Simulation summary

| compound | case | theory | remark | result |
|---|---|---|---|---|
| a Si vacancy near the interface of SiO2 on 4H-SiC(11-20) | 5.3 Å into the 4H-SiC from interface 2, at a site bonded to 4 C | HSE06 | one site in one model; the defect moves or rebonds away from this site; this method missed its lab check; includes rebonding | E_opt(+2 → +1) above E_V of 4H-SiC 1.64 eV; energy gained by relaxing the defect in charge state +1 from the geometry of charge state +2 0.38 eV; E_opt(+1 → +2) above E_V of 4H-SiC 0.88 eV; energy gained by relaxing the defect in charge state +2 from the geometry of charge state +1 0.39 eV; ΔQ (+2/+1) 11.5 amu^½ Å |
| H at an interstitial site near the interface between (0001)-oriented 4H-SiC and its Al2O3 overlayer | 2.5 Å into the 4H-SiC from interface 1, the Si face, (0001), of 4H-SiC against Al2O3, bonded to 1 C + 1 Si at charge +1, bonded to 3 Si at charge -1 | HSE06 | one site in one model; a metastable level; its depth differs with its charge; this method missed its lab check; includes rebonding | E_opt(0 → +1) above E_V of 4H-SiC -0.18 eV; energy gained by relaxing the defect in charge state +1 from the geometry of charge state 0 2.95 eV; ΔQ (+1/0) 3.1 amu^½ Å |